[DFT-PBE] ordered HgS0.25Se0.25Te0.5 (P4/mmm): mean atomic volume = 26.3 Å³ per atom
[DFT-PBEsol] ordered Ge0.5Si2.5N4 (I-4), uniaxial strain ε = -2% along [110]: cell parameter along the c axis = 6.631 Å, mass per unit volume = 3.938 g/cm³, average nearest-neighbor distance = 1.743 Å, minimum first-shell coordination distance d_min of Ge = 1.827 Å, first-shell Ge bond distance (max.) = 1.833 Å, mean transverse normal strain = 0.538 %